DFT results

Q: What does r2SCAN+rVV10 give for AsTeSe4 [C2/m]?
A: The ε″ (interband, 3 eV) is 28 and the ε″ (interband, 5 eV) is 6.8.

Q: What does DFT (r2SCAN) give for MnZrSi [P-62m]?
A: The ε″ (interband, 3 eV) is 14 and the ε″ (interband, 5 eV) is 10.

Task: estimate the DFT (r2SCAN) result for Ba2Au3InGe4 [P-4m2].
Answer: ε″ (interband, 0.5 eV) 62, ε″ (interband, 0.75 eV) 39, ε″ (interband, 1 eV) 22, ε″ (interband, 1.25 eV) 18, ε″ (interband, 1.5 eV) 14 and ε″ (interband, 2 eV) 18

Task: estimate the r2SCAN+rVV10 result for PdCo2Te6 [P-31m].
Answer: ε″ (interband, 0.5 eV) 39, ε″ (interband, 0.75 eV) 28, ε″ (interband, 1 eV) 30, ε″ (interband, 1.25 eV) 25, ε″ (interband, 1.5 eV) 25 and ε″ (interband, 2 eV) 22

Q: What does DFT (r2SCAN) give for SnPd4Sr2As3 [P-4m2]?
A: The ε″ (interband, 3 eV) is 4.6 and the ε″ (interband, 5 eV) is 6.8.

Q: What does DFT (r2SCAN) give for SnGaCoLa2 [P4/mmm]?
A: The ε″ (interband, 0.5 eV) is 43, the ε″ (interband, 0.75 eV) is 43, the ε″ (interband, 1 eV) is 48, the ε″ (interband, 1.25 eV) is 38, the ε″ (interband, 1.5 eV) is 25 and the ε″ (interband, 2 eV) is 15.

Q: What does DFT (r2SCAN) give for Ca4Ag2Ga [R-3m]?
A: The ε″ (interband, 0.5 eV) is 60, the ε″ (interband, 0.75 eV) is 48, the ε″ (interband, 1 eV) is 54, the ε″ (interband, 1.25 eV) is 32, the ε″ (interband, 1.5 eV) is 18 and the ε″ (interband, 2 eV) is 6.5.

Task: estimate the DFT (r2SCAN) result for SnZn4Pt15 [P4/mmm].
Answer: ε″ (interband, 0.5 eV) 90, ε″ (interband, 0.75 eV) 47, ε″ (interband, 1 eV) 38, ε″ (interband, 1.25 eV) 31, ε″ (interband, 1.5 eV) 31 and ε″ (interband, 2 eV) 31

Task: estimate the DFT (r2SCAN) result for In2Ni4Y2Ca [C2/m].
Answer: ε″ (interband, 0.5 eV) 82, ε″ (interband, 0.75 eV) 52, ε″ (interband, 1 eV) 32, ε″ (interband, 1.25 eV) 22, ε″ (interband, 1.5 eV) 18 and ε″ (interband, 2 eV) 15

Q: What does DFT (r2SCAN) give for Zn9PdRh2 [P4/mmm]?
A: The ε″ (interband, 0.5 eV) is 101, the ε″ (interband, 0.75 eV) is 64, the ε″ (interband, 1 eV) is 28, the ε″ (interband, 1.25 eV) is 17, the ε″ (interband, 1.5 eV) is 9.0 and the ε″ (interband, 2 eV) is 6.6.

Task: estimate the DFT (r2SCAN) result for In5PtCa [P4/mmm].
Answer: ε″ (interband, 0.5 eV) 51, ε″ (interband, 0.75 eV) 49, ε″ (interband, 1 eV) 48, ε″ (interband, 1.25 eV) 40, ε″ (interband, 1.5 eV) 35 and ε″ (interband, 2 eV) 24

Task: estimate the DFT (r2SCAN) result for Ru3SmB2 [P6/mmm].
Answer: ε″ (interband, 0.5 eV) 57, ε″ (interband, 0.75 eV) 54, ε″ (interband, 1 eV) 55, ε″ (interband, 1.25 eV) 42, ε″ (interband, 1.5 eV) 20 and ε″ (interband, 2 eV) 14

Task: estimate the DFT (r2SCAN) result for Y2Zr3Rh2 [C2/m].
Answer: ε″ (interband, 0.5 eV) 77, ε″ (interband, 0.75 eV) 55, ε″ (interband, 1 eV) 41, ε″ (interband, 1.25 eV) 34, ε″ (interband, 1.5 eV) 26 and ε″ (interband, 2 eV) 21

Task: estimate the DFT (r2SCAN) result for MgZr2N3 [Pnma].
Answer: ε″ (interband, 3 eV) 3.5 and ε″ (interband, 5 eV) 6.2

Task: estimate the DFT (r2SCAN) result for Pd12Sr [I4/mmm].
Answer: ε″ (interband, 3 eV) 11 and ε″ (interband, 5 eV) 5.3

Task: estimate the DFT (r2SCAN) result for W5V4Ti [P4/mmm].
Answer: ε″ (interband, 3 eV) 20 and ε″ (interband, 5 eV) 22